Simulation summary

With DFT-HSE06, we obtain for an O vacancy near the interface of SiO2 on Si(111) (2.2 Å into the amorphous SiO2 from interface 2, at a site bonded to 2 Si, Fermi level at the VBM of Si, against O2 molecules) (remark: one site in one model; probably a metastable form; not checked against measurements) a defect formation energy E_f for q = +2 of 5.85 eV and a defect formation energy E_f for q = +1 of 6.57 eV.
With rev-vdW-DF2, we obtain for MoCp adsorbed on Mo/Si-terminated tetragonal MoSi2(110) (remark: this method missed its lab check) a ΔEf (vs. Mo(s), CH4(g), H2(g)) of 5.00 eV.
Calculations on SiCl2CH2CHCH2 adsorbed on Si-terminated IrSi(011) (axes b < a < c) with rev-vdW-DF2 (remark: this method missed its lab check; some starts fell apart, so it may be short-lived) yield a formation energy relative to CH4(g), SiH4(g), HCl(g) and H2(g) of -1.07 eV.
With RPBE//rev-vdW-DF2, we obtain for Ta(NH)Br4/ε-TaN(10-11) (N-terminated surface) (remark: the same calculation in rev-vdW-DF2 missed its lab check) a formation energy ΔEf with respect to solid tantalum and gaseous HBr, NH3 and H2 of -6.55 eV.
With optB88-vdW//rev-vdW-DF2, we obtain for SiHN(CH3)2_ads on molybdenum (111) (remark: the same calculation in rev-vdW-DF2 missed its lab check) a formation energy relative to CH4(g), NH3(g), SiH4(g) and H2(g) of -1.15 eV.
Calculations on adsorbed cyclo[C(CH(CH3)2)CH2CH2CH(CH3)CHCH] on the Ru(10-15) surface with optB88-vdW//rev-vdW-DF2 (remark: the same calculation in rev-vdW-DF2 missed its lab check) yield a formation energy with CH4(g) and H2(g) as reference states of 5.22 eV.
Calculations on a-In-Ga-Zn-O (In:Ga:Zn = 2:3:1) containing an F_i defect (at a site where it rests at charge -1 as a fluoride ion, with F bonded to Zn at 2.10 Å, In at 2.18 Å, In at 2.55 Å, In at 2.63 Å, Fermi level at the conduction band minimum, against ½F2) with DFT-r2SCAN (remark: a learned potential made the glass; not checked against measurements; one site in one model) yield an E^f (q = -1) of -3.29 eV.
With r2SCAN+rVV10//rev-vdW-DF2, we obtain for Al(CH3)3F adsorbed on Al-terminated Al3Ti(110) (remark: the same calculation in rev-vdW-DF2 missed its lab check) a formation energy ΔEf with respect to solid aluminum and gaseous CH4, HF and H2 of -0.50 eV.